Calculated properties

Q: What does r2SCAN+rVV10 give for a surface Si atom (bonded to 3 O, and to I of the adsorbate; 1.6 Å below the adsorbate-free surface's top heavy atom) beside reacted HfI4 (inserted into a surface Si-O bond) on dried amorphous SiO2 surface with strained, exposed Si and a free OH density of 1.4 nm⁻² (coverage 0.69 per nm²) (remark: one small patch, and a learned potential made the glass; the surface is metastable, as it has a lower form; other products may be lower)?
A: The shortest Si–O bond length is 1.63 Å, the distance from Si to its farthest bonded O neighbor is 1.65 Å and the r(Si_surf–I_ads) is 2.50 Å.